DFT results

substrate-free ZrO2 film with a thickness of 8 cation layers, cut parallel to the (011) plane of the polar Pca21 crystal, polarization along c, HF adsorbed on both sides, 3 per side per 38 Å² surface cell
functional: one-shot HSE06 on r2SCAN+rVV10 orbitals and geometries
remark: not checked against measurements
energy of the crystal that it was cut from relative to the bulk monoclinic (P21/c) phase: 62.4 meV per cation

substrate-free HfO2 film with a thickness of 5 cation layers, cut parallel to the (111) plane of the polar Pca21 crystal, polarization along c, HCl adsorbed on both sides, 1 per side per 45 Å² surface cell
functional: r2SCAN+rVV10
remark: not checked against measurements
energy of the crystal that it was cut from relative to the bulk monoclinic (P21/c) phase: 44.8 meV per cation